First-principles data

SrAg2Te2(001) surface (#15), t_film = 10.1 Å by DFT (LDA) (remark: doubtful: it includes the strain energy of another functional's geometry) => surface energy 0.33 J m-2
Ni2GaS3(010) surface (#9), t_film = 16.2 Å by MACE-MPA-0 (machine-learned potential) => surface energy 0.48 J m-2
TiRu3RhAl3(110) surface (#99), t_film = 8.5 Å by DFT-r2SCAN => surface energy 2.44 J m-2
Te (Pm-3m), (311) surface, 9.5 Å film by DFT-HSE06 (remark: doubtful: it includes the strain energy of another functional's geometry) => surface energy 0.13 J m-2